{"formula": "tetragonal AlFeCr", "sg": "I4mm", "xc": "DFT-r2SCAN", "electric field gradient Vzz at Al [×10²¹ V/m²]": -0.71, "EFG asymmetry parameter η at the Al site": 0.14, "Al NQCC (absolute value) [MHz]": 2.53, "highest-frequency Al NQR line [MHz]": 0.756}
{"formula": "hexagonal Ga2Pd3Y", "sg": "P6/mmm", "xc": "DFT-r2SCAN", "mean net atomic charge of Y from Bader analysis [e]": 1.81, "mean net atomic charge of Pd from Bader analysis [e]": -0.78, "mean net atomic charge of Ga from Bader analysis [e]": 0.27}
{"formula": "Y4GaSeS2", "sg": "P2/m", "xc": "DFT-r2SCAN", "spectral width of the hyperbolic regime [eV]": 0.00, "mean imaginary part of the interband dielectric function from 800 to 2500 nm": 17}
{"formula": "monoclinic CrZnBi2O6", "sg": "Cm", "xc": "r2SCAN+U shifted to the HSE06 gap", "long-wavelength index of refraction": 2.37, "clamped-ion dielectric permittivity ε(∞)": 5.60, "refractive index at 589 nm": 2.50, "birefringence in the long-wavelength limit": 0.114, "Δn at 589 nm": 0.156, "photon energy at which the direct absorption coefficient reaches 1 μm⁻¹ [eV]": 2.39}
{"formula": "tetragonal Ag3NiTi8", "sg": "P4/mmm", "xc": "DFT-r2SCAN", "3d-projected local density of states at the Fermi level per eV per titanium atom": 0.56, "3d-projected local density of states at the Fermi level per eV per nickel atom": 0.47, "4d-projected local density of states at the Fermi level per eV per silver atom": 0.040}
{"formula": "tetragonal NiLaAsN", "sg": "P4/nmm", "xc": "DFT-r2SCAN", "dip position in the reflection spectrum [nm]": 700, "R at the reflectance dip [%]": 25}
{"formula": "monoclinic PtPd8As2", "sg": "C2/m", "xc": "DFT-r2SCAN", "mean imaginary part of the interband dielectric function from 800 to 2500 nm": 47}
{"formula": "tetragonal ordered Zr0.5Ti0.5Mn", "sg": "P4/mmm", "xc": "DFT-r2SCAN", "remark": "metallic, and in good metals electrons carry most of the heat", "B/G ratio": 2.32, "speed of sound (longitudinal) [km s⁻¹]": 4.46, "vt [km s⁻¹]": 2.33, "vm [km s⁻¹]": 2.61, "TD [K]": 303, "κL,min [W/m·K]": 0.77}
{"formula": "monoclinic FeBa2As2O6", "sg": "C2/m", "xc": "r2SCAN+U", "Bader volume averaged over Ba sites [Å^3]": 24.4, "Bader volume averaged over Fe sites [Å^3]": 9.6, "Bader volume averaged over As sites [Å^3]": 20.9, "Bader volume averaged over O sites [Å^3]": 15.2}
{"formula": "tetragonal WNb2Zr", "sg": "P4/mmm", "xc": "DFT-r2SCAN", "volume-normalised absorption cross-section of a small spherical particle in water over 400–700 nm [μm²/μm³]": 12, "volume-normalised absorption cross-section of a small spherical particle in water over 700–1350 nm [μm²/μm³]": 4.2}
{"formula": "monoclinic CrFeKS3", "sg": "P21/m", "xc": "DFT-r2SCAN", "mean net atomic charge of K from Bader analysis [e]": 0.83, "mean net atomic charge of Fe from Bader analysis [e]": 0.89, "mean net atomic charge of Cr from Bader analysis [e]": 1.39, "mean net atomic charge of S from Bader analysis [e]": -1.04}
{"formula": "rhombohedral PtSe", "sg": "R-3m", "xc": "r2SCAN+rVV10", "calculated E_gap with SO coupling [eV]": 0.00}
{"formula": "C8H5Br3FNO", "sg": "P-1", "xc": "r2SCAN+rVV10", "energy offset between the first and second valence bands [eV]": 0.12}
{"formula": "SrAl2Cm2O7", "sg": "I4/mmm", "xc": "DFT-HSE06", "calculated minimum direct band gap [eV]": 4.75, "calculated E_gap with SO coupling [eV]": 4.45}
{"formula": "monoclinic SnRu2La6", "sg": "C2/m", "xc": "DFT-r2SCAN", "Bader volume averaged over La sites [Å^3]": 27.2, "Bader volume averaged over Ru sites [Å^3]": 27.6, "Bader volume averaged over Sn sites [Å^3]": 46.8}
{"formula": "orthorhombic AlZnIrCa", "sg": "Amm2", "xc": "DFT-r2SCAN", "Bader volume averaged over Ca sites [Å^3]": 14.3, "Bader volume averaged over Ir sites [Å^3]": 33.3, "Bader volume averaged over Zn sites [Å^3]": 18.8, "Bader volume averaged over Al sites [Å^3]": 12.0}
{"formula": "TiVPd4", "sg": "Pmmm", "xc": "DFT-r2SCAN", "Ti 3d orbital occupancy per atom": 2.7, "normalized first moment of the occupied Ti 3d projected density of states about EF [eV]": -2.20, "V 3d orbital occupancy per atom": 3.7, "normalized first moment of the occupied V 3d projected density of states about EF [eV]": -1.66, "Pd 4d orbital occupancy per atom": 9.3, "normalized first moment of the occupied Pd 4d projected density of states about EF [eV]": -3.32}
{"formula": "Pu3Cl3F5", "sg": "P-62m", "xc": "r2SCAN+U", "6d-projected local density of states at the Fermi level per eV per plutonium atom": 0.027, "5f-projected local density of states at the Fermi level per eV per plutonium atom": 3.02, "3p-projected local density of states at the Fermi level per eV per chlorine atom": 0.026, "2p-projected local density of states at the Fermi level per eV per fluorine atom": 0.023}
{"formula": "CsK2MgBr5", "sg": "Immm", "xc": "r2SCAN+rVV10", "distance between the nearest magnesium and bromine atoms [angstrom]": 2.59, "distance between the nearest potassium and bromine atoms [angstrom]": 3.18, "distance between the nearest cesium and bromine atoms [angstrom]": 3.82}
{"formula": "BaSr2Mg2Ga2", "sg": "R-3m", "xc": "DFT-r2SCAN", "Bader volume averaged over Ba sites [Å^3]": 33.2, "Bader volume averaged over Sr sites [Å^3]": 25.7, "Bader volume averaged over Mg sites [Å^3]": 16.0, "Bader volume averaged over Ga sites [Å^3]": 58.4}
{"formula": "monoclinic K2CsAsF6", "sg": "P21/c", "xc": "DFT-r2SCAN", "ΔEf [eV per atom]": -2.64}
{"formula": "orthorhombic K3HgN5O11", "sg": "Pnma", "xc": "DFT-HSE06", "calculated band gap [eV]": 4.23}
{"formula": "WCrIr6", "sg": "P-6m2", "xc": "DFT-r2SCAN", "average spin moment per Cr atom including induced moments [μB]": 1.4}
{"formula": "orthorhombic Ti6PtN4", "sg": "Cmcm", "xc": "DFT-r2SCAN", "atomic volume [A^3/atom]": 11.4}